Formula & Symmetry & System & Functional & Remark & Result \\
\hline
rock-salt YP & Fm-3m, No. 225 & - & PET-MAD-S 1.6 (machine-learned potential) & - & shear modulus (Hill average) 59.77 GPa; Young's modulus (Hill average) 143.9 GPa; elastic constant C11 201.2 GPa; elastic constant C12 20.80 GPa; elastic constant C44 45.12 GPa; Poisson's ratio (Hill average) 0.204 \\
HfZrSn2As2 & Ima2 & - & SevenNet-l3i5 (machine-learned potential) & - & shear modulus (Hill average) 28.83 GPa; Young's modulus (Hill average) 79.63 GPa; highest zone-centre vibration of the computed cell 206.7 cm⁻¹; energy relative to the P4mm order -0.859 meV/atom; Poisson's ratio (Hill average) 0.381; longitudinal speed of sound in a polycrystal 4.166 km/s \\
tetragonal FePd3Ni4 & I4/mmm, No. 139 & - & EAM (force field) & - & shear modulus (Hill average) 48.19 GPa; Young's modulus (Hill average) 130.5 GPa; elastic constant C11 184.8 GPa; elastic constant C12 127.8 GPa; elastic constant C13 135.3 GPa; elastic constant C33 177.4 GPa \\
orthorhombic Ca3PbH2 & Cmcm, No. 63 & - & DFT-r2SCAN & - & shear modulus (Hill average) 26.62 GPa; Young's modulus (Hill average) 64.32 GPa; Poisson's ratio (Hill average) 0.208; longitudinal speed of sound in a polycrystal 4.199 km/s; transverse speed of sound in a polycrystal 2.549 km/s \\
monoclinic Mg2SnCdSe4 & C2/m, No. 12 & - & DFT-r2SCAN & - & shear modulus (Hill average) 34.61 GPa; Young's modulus (Hill average) 87.82 GPa; Poisson's ratio (Hill average) 0.269; longitudinal speed of sound in a polycrystal 4.502 km/s; transverse speed of sound in a polycrystal 2.532 km/s \\
rhombohedral SrCaIr3Rh & R-3m, No. 166 & 75% unlike-species pairs, R-3m ordering & PET-OMat-S (machine-learned potential) & - & shear modulus (Hill average) 49.43 GPa; Young's modulus (Hill average) 132.9 GPa; highest zone-centre vibration of the computed cell 215.5 cm⁻¹; energy relative to the R3m order -1.049 meV/atom; Poisson's ratio (Hill average) 0.344; longitudinal speed of sound in a polycrystal 4.180 km/s \\
monoclinic TaNbAsN & Cm, No. 8 & - & PET-MAD-S 1.6 (machine-learned potential) & - & shear modulus (Hill average) 142.9 GPa; Young's modulus (Hill average) 351.3 GPa; Poisson's ratio (Hill average) 0.229; longitudinal speed of sound in a polycrystal 6.142 km/s; transverse speed of sound in a polycrystal 3.641 km/s; elastic Debye temperature 498.5 K \\
orthorhombic B3AlNP3 & Amm2, No. 38 & - & GFN1-xTB (tight binding) & - & shear modulus (Hill average) 91.89 GPa; Young's modulus (Hill average) 225.8 GPa; Poisson's ratio (Hill average) 0.229; Vickers hardness (empirical estimate) 13.88 GPa; longitudinal speed of sound in a polycrystal 9.613 km/s; transverse speed of sound in a polycrystal 5.702 km/s \\
orthorhombic CoMo11 & Immm, No. 71 & - & MACE-MPA-0 (machine-learned potential) & - & shear modulus (Hill average) 97.42 GPa; Young's modulus (Hill average) 261.9 GPa; Poisson's ratio (Hill average) 0.344; longitudinal speed of sound in a polycrystal 6.386 km/s; transverse speed of sound in a polycrystal 3.114 km/s; elastic Debye temperature 419.1 K \\
ReFe2Si3 & Cmmm & - & DFT-r2SCAN & doubtful & shear modulus (Hill average) 100.8 GPa; Young's modulus (Hill average) 251.1 GPa; orbital moment of the most magnetic element 0.037 μB; Poisson's ratio (Hill average) 0.245; longitudinal speed of sound in a polycrystal 6.391 km/s; transverse speed of sound in a polycrystal 3.713 km/s \\
orthorhombic Cd2PtO4 & Cmmm, No. 65 & - & DFT-r2SCAN & - & shear modulus (Hill average) 46.56 GPa; Young's modulus (Hill average) 123.6 GPa; Poisson's ratio (Hill average) 0.328; longitudinal speed of sound in a polycrystal 4.748 km/s; transverse speed of sound in a polycrystal 2.404 km/s \\
cubic UPt4Ag & F-43m, No. 216 & - & DFT-PBEsol & - & shear modulus (Hill average) 103.0 GPa; Young's modulus (Hill average) 268.1 GPa; elastic constant C11 327.2 GPa; elastic constant C12 173.7 GPa; elastic constant C44 125.4 GPa; Poisson's ratio (Hill average) 0.301 \\
monoclinic ordered W0.25Mo0.75 & P2/m, No. 10 & - & PET-OMat-S (machine-learned potential) & - & shear modulus (Hill average) 120.2 GPa; Young's modulus (Hill average) 312.2 GPa; Poisson's ratio (Hill average) 0.299; longitudinal speed of sound in a polycrystal 5.834 km/s; transverse speed of sound in a polycrystal 3.122 km/s; elastic Debye temperature 413.0 K \\
Cs5CuAs2 & R-3m & - & MACE-MPA-0 (machine-learned potential) & - & shear modulus (Hill average) 4.76 GPa; Young's modulus (Hill average) 12.83 GPa; elastic constant C11 26.68 GPa; elastic constant C12 10.96 GPa; elastic constant C13 4.14 GPa; elastic constant C33 33.35 GPa \\
cubic Li9NTe3 & Pm-3m, No. 221 & - & DFT-PBEsol & - & shear modulus (Hill average) 27.76 GPa; Young's modulus (Hill average) 66.55 GPa; elastic constant C11 67.82 GPa; elastic constant C12 21.32 GPa; elastic constant C44 31.24 GPa \\
monoclinic TaTiCo2 & P21/m, No. 11 & - & MACE-MPA-0 (machine-learned potential) & - & shear modulus (Hill average) 50.18 GPa; Young's modulus (Hill average) 137.7 GPa; Poisson's ratio (Hill average) 0.372; longitudinal speed of sound in a polycrystal 4.854 km/s; transverse speed of sound in a polycrystal 2.192 km/s; elastic Debye temperature 307.0 K \\
InTeS & P21/c & - & PET-OMAD-S (machine-learned potential) & doubtful: it relaxed to a cell whose proportions differ from the given one's by over 8% & shear modulus (Hill average) 17.16 GPa; Young's modulus (Hill average) 44.68 GPa; Poisson's ratio (Hill average) 0.302; longitudinal speed of sound in a polycrystal 3.256 km/s; transverse speed of sound in a polycrystal 1.734 km/s; elastic Debye temperature 193.2 K \\
tetragonal V2Pt3 & I4/mmm, No. 139 & - & PET-OMAD-S (machine-learned potential) & - & shear modulus (Hill average) 122.0 GPa; Young's modulus (Hill average) 315.8 GPa; elastic constant C11 474.7 GPa; elastic constant C12 109.3 GPa; elastic constant C13 181.6 GPa; elastic constant C33 402.6 GPa \\
cubic Ag2HfTeO6 & Fm-3m, No. 225 & - & PET-OMat-S+D3(BJ) (machine-learned potential) & - & shear modulus (Hill average) 80.39 GPa; Young's modulus (Hill average) 209.8 GPa; elastic constant C11 355.6 GPa; elastic constant C12 90.93 GPa; elastic constant C44 56.90 GPa; Poisson's ratio (Hill average) 0.305 \\
monoclinic ordered WGe0.75Si1.25 & Cm, No. 8 & - & PET-MAD-S 1.6 (machine-learned potential) & - & shear modulus (Hill average) 157.2 GPa; Young's modulus (Hill average) 369.3 GPa; Poisson's ratio (Hill average) 0.175; longitudinal speed of sound in a polycrystal 6.071 km/s; transverse speed of sound in a polycrystal 3.811 km/s; elastic Debye temperature 518.5 K \\
tetragonal TaCo2In & P4/mmm, No. 123 & - & PET-OMat-S (machine-learned potential) & - & shear modulus (Hill average) 51.96 GPa; Young's modulus (Hill average) 139.2 GPa; elastic constant C11 205.0 GPa; elastic constant C12 149.2 GPa; elastic constant C13 106.2 GPa; elastic constant C33 182.2 GPa \\
WFe3Ni4 & I4/mmm & - & MACE-MPA-0 (machine-learned potential) & - & shear modulus (Hill average) 110.9 GPa; Young's modulus (Hill average) 283.6 GPa; elastic constant C11 309.4 GPa; elastic constant C12 182.8 GPa; elastic constant C13 145.5 GPa; elastic constant C33 359.9 GPa \\
rhombohedral Mg3Pt2Cd2 & R-3m, No. 166 & in the Mg3Pt2In2 lattice & PET-OMat-S (machine-learned potential) & - & shear modulus (Hill average) 14.37 GPa; Young's modulus (Hill average) 40.62 GPa; elastic constant C11 123.7 GPa; elastic constant C12 101.6 GPa; elastic constant C13 49.52 GPa; elastic constant C33 91.00 GPa \\
KHF2 & C2/m & on the lattice of TlHF2 & DFT (LDA) & - & shear modulus (Hill average) 9.03 GPa; Young's modulus (Hill average) 22.75 GPa; Poisson's ratio (Hill average) 0.260; longitudinal speed of sound in a polycrystal 3.906 km/s; transverse speed of sound in a polycrystal 2.225 km/s \\
monoclinic Ag4Sn & C2/m, No. 12 & - & PET-MAD-S 1.6 (machine-learned potential) & doubtful & shear modulus (Hill average) 15.35 GPa; Young's modulus (Hill average) 43.14 GPa; Poisson's ratio (Hill average) 0.406; longitudinal speed of sound in a polycrystal 3.143 km/s; transverse speed of sound in a polycrystal 1.253 km/s; elastic Debye temperature 159.2 K \\
hexagonal RbErS2 & P63/mmc, No. 194 & - & PET-OMat-S (machine-learned potential) & - & shear modulus (Hill average) 26.54 GPa; Young's modulus (Hill average) 65.94 GPa; elastic constant C11 83.24 GPa; elastic constant C12 25.93 GPa; elastic constant C13 22.03 GPa; elastic constant C33 78.14 GPa \\
monoclinic CoPt2Ni6 & C2/m, No. 12 & - & SevenNet-0 (machine-learned potential) & - & shear modulus (Hill average) 61.20 GPa; Young's modulus (Hill average) 170.0 GPa; Poisson's ratio (Hill average) 0.389; longitudinal speed of sound in a polycrystal 5.216 km/s; transverse speed of sound in a polycrystal 2.224 km/s; elastic Debye temperature 327.4 K \\
orthorhombic TiNbNi2Al4 & Pmm2, No. 25 & - & PET-OMat-S (machine-learned potential) & - & shear modulus (Hill average) 43.17 GPa; Young's modulus (Hill average) 116.7 GPa; Poisson's ratio (Hill average) 0.352; longitudinal speed of sound in a polycrystal 6.029 km/s; transverse speed of sound in a polycrystal 2.880 km/s; elastic Debye temperature 394.6 K \\
trigonal Ba2Li6In & P-3m1, No. 164 & - & PET-OMat-S (machine-learned potential) & - & shear modulus (Hill average) 5.28 GPa; Young's modulus (Hill average) 14.21 GPa; elastic constant C11 26.81 GPa; elastic constant C12 7.05 GPa; elastic constant C13 11.20 GPa; elastic constant C33 25.92 GPa \\
rhombohedral IrCu5Al & R3m, No. 160 & - & PET-OMAD-S (machine-learned potential) & - & shear modulus (Hill average) 64.51 GPa; Young's modulus (Hill average) 171.2 GPa; elastic constant C11 274.2 GPa; elastic constant C12 128.0 GPa; elastic constant C13 101.8 GPa; elastic constant C33 276.1 GPa \\
Y4Sb3Bi & Cmmm & - & PET-OMat-S (machine-learned potential) & - & shear modulus (Hill average) 29.83 GPa; Young's modulus (Hill average) 75.95 GPa; Poisson's ratio (Hill average) 0.273; longitudinal speed of sound in a polycrystal 3.876 km/s; transverse speed of sound in a polycrystal 2.166 km/s; elastic Debye temperature 230.2 K \\
monoclinic Pb7STe6 & C2/m, No. 12 & - & SevenNet-0 (machine-learned potential) & - & shear modulus (Hill average) 20.05 GPa; Young's modulus (Hill average) 51.24 GPa; Poisson's ratio (Hill average) 0.278; longitudinal speed of sound in a polycrystal 2.888 km/s; transverse speed of sound in a polycrystal 1.602 km/s; elastic Debye temperature 163.8 K \\